Calculated properties

We ran r2SCAN+rVV10 on orthorhombic SrPdO3 (space group Pnma, No. 62) and found that its area-weighted mean surface energy from the Wulff construction is 1.00 J m⁻², its area fraction of the dominant facet family in the Wulff shape is 54 %, its flatness of the Wulff polyhedron is 1.14, its elongation of the crystal's equilibrium form is 2.59, its Wulff shape sphericity Ψ is 0.82 and its E_f of a 5 nm nanoparticle is -1.570 eV atom⁻¹.
We ran r2SCAN+DMFT at 600 K with a fixed double counting, paramagnetic on tetragonal MnFe3BAs2 (space group P42/m, No. 84) (double counting: fixed, kelvin: 600) and found that its charge gap of the paramagnetic DMFT solution is 0.0 eV and its maximum DMFT instantaneous local moment √⟨m_z²⟩ is 2.77 μB.
We ran r2SCAN+rVV10 on orthorhombic PbIn2S4 (space group Pnma, No. 62) and found that its shallow-acceptor binding energy (hydrogenic effective-mass model) is 8.2 meV, its acceptor Bohr radius is 16.1 Å, its Eb (hydrogenic donor) is 4.4 meV, its hydrogenic donor radius is 29.9 Å and its effective static dielectric constant seen by a point charge is 53.9.
We ran r2SCAN+rVV10 on orthorhombic MgRhSb (space group Pnma, No. 62) and found that its calculated density is 7.38 g/cm³, its formation energy ΔEcp relative to the most competing phases is 100 meV per atom, its energy of cohesion is 3.97 eV atom⁻¹ and its Fermi-level density of states is 0.35 per eV per atom.